Calculated properties

formula	space group	case	method	remark	result
bare NiSi(010), in the setting Pnma, whose b is the shortest axis	-	Cl atom (in Cl2P; bonded to P, and to Ni of the surface) of reacted PCl3 (split into Cl2P (on Ni and Si) and Cl (on Si)), coverage 0.89 per nm²	r2SCAN on r2SCAN+rVV10 geometries	the thin slab distorts; the surface is metastable, as it has a lower form; other products may be lower	Bader charge of Cl (ground state) -0.50 e; Bader charge of Cl (with the core hole, counting its charge) 0.00 e; adsorbate's gain of Bader electrons with the core hole (which overstates the charge transfer) 0.74
gaseous InMe2(AsH3)	-	name: (arsine)dimethylindium	ωB97M-V//ωB97X-D3(BJ)	-	In 5p share of the orbital emptied by vertical ionization 42 %; In 5s share of the orbital emptied by vertical ionization 24 %; C 2p share of the orbital emptied by vertical ionization 15 %; H 1s share of the orbital emptied by vertical ionization 7 %; share of the orbital emptied by vertical ionization that lies outside the free atoms' occupied shells 8 %; root-mean-square radius of the orbital emptied by vertical ionization 2.1 Å
amorphous InZnO_x (In/Zn = 1/3)	-	O atom (bonded to 1 In and 2 Zn; 2.68 Å from the defect) at an O vacancy holding one H (charge -1; as H on metal; the missing O was bonded to 2 In and 2 Zn; nearest metals Zn at 1.8 Å, In at 2.0 Å, In at 2.3 Å, Zn at 2.4 Å and Zn at 3.3 Å)	DFT (r2SCAN)	such values missed their lab check; a learned potential made the glass; it may ionize in a larger cell; metals trap two of the electrons, and in HSE06 such forms are almost never as stable as charge +1	quadrupole coupling C_Q of ¹⁷O 4.38 MHz; field-gradient asymmetry η 0.20
InGaZnO4 (amorphous, quench rate = 270 K/ps)	-	Ga atom (bonded to 4 O; 2.98 Å from the defect) at an O vacancy (charge +2; the missing O was bonded to 1 In, 1 Ga and 1 Zn; nearest metals Zn at 2.1 Å, In at 2.5 Å, Ga at 3.0 Å, Ga at 3.1 Å and Ga at 3.5 Å)	DFT (r2SCAN)	not checked against measurements; a learned potential made the glass; without the cell's charged background, about 0.2 eV higher per unit of positive charge; with the core hole its sign may differ	initial-state Ga 1s binding-energy shift (relative to its element's mean in the defect-free film) 0.12 eV; initial-state Ga 1s binding-energy shift (relative to the same atom without the defect) 0.31 eV
Ru	No. 194	point defect N_i	LAK + defect scattering theory	-	residual resistivity in the dilute limit (averaged over directions) 5.02 μΩ cm per at.%
4H-SiC	-	point defect Ag_C, 4H structure, h site of the C sublattice, defect charge +3, 1 × 10^20 defects per cm³, scattering by free carriers omitted	PBEsol (partly with r2SCAN force constants) + T-matrix and Boltzmann transport	the same calculation in r2SCAN missed its lab check on dopants that give free carriers; the defect's scattering is probably a little low; from a small supercell, whose images affect the defect strongly	lattice thermal conductivity at 300 K (perpendicular to c) 147 W/(m K); lattice thermal conductivity at 300 K (along c) 130 W/(m K)
SrPtSn	Pnma	r2SCAN structure, axes b < a < c	PBEsol + Boltzmann transport with a constant mean free path	not checked against measurements	transverse orbital magnetoresistance Δρ/ρ (averaged over three axes, with field times mean free path at 100 T nm) 2.2 %; transverse orbital magnetoresistance Δρ/ρ (averaged over three axes, with field times mean free path at 1000 T nm) 53 %; longitudinal orbital magnetoresistance Δρ/ρ (averaged over three axes, with field times mean free path at 100 T nm) 1.0 %; longitudinal orbital magnetoresistance Δρ/ρ (averaged over three axes, with field times mean free path at 1000 T nm) 19 %
bare Cu(111) surface	-	reaction AcOH → OAc* + H* (by O-H scission; AcOH = acetic acid), 0.88 nm² surface unit cell	rev-vdW-DF2//r2SCAN+rVV10	r2SCAN+rVV10 missed its lab check on barriers	activation barrier (from the adsorbed state) 0.71 eV; transition-state energy (relative to the separated reactants) 0.24 eV